Q: What does r2SCAN+rVV10 give for TiWCoPt (Pmmm)?
A: The near-Fermi-level density of states (DOS, window half-width ≈ 0.4 eV) is 0.800 states/eV per atom.

Q: What does GGA-PBEsol give for CaAu3Ga2 (Cmmm)?
A: The near-Fermi-level density of states (DOS, window half-width ≈ 0.4 eV) is 0.350 states/eV per atom and the highest zone-center phonon frequency of the computed cell is 235.3 cm^-1.